TiCoGe2 in P4/mmm by DFT-PBE → formation energy from the elements -0.2 eV atom⁻¹
Li2MgPb in P63/mmc by DFT (r2SCAN) → formation energy from the elements -0.3 eV atom⁻¹
Ga2SeS in Pmn21 by r²SCAN+D3(BJ) (remark: doubtful: it includes the strain energy of another functional's geometry) → formation energy from the elements -0.7 eV atom⁻¹
SnHg2Zn2S5 in Imm2 by DFT-PBEsol → formation energy from the elements -0.5 eV atom⁻¹
RuFeNiAl in F-43m by DFT-PBE → formation energy from the elements -0.3 eV atom⁻¹
SiO2 in Ima2 by DFT (r2SCAN) (remark: doubtful: it includes the strain energy of another functional's geometry) → formation energy from the elements -3.0 eV atom⁻¹ [measured: SiO2 (α-tridymite): formation enthalpy -909.06 kJ/mol (298 K)]
SnGe2SiS5 in Cm by DFT-PBE → formation energy from the elements -0.3 eV atom⁻¹
RuAg in P4/mmm by SevenNet-0 (machine-learned potential) → formation energy from the elements 0.6 eV atom⁻¹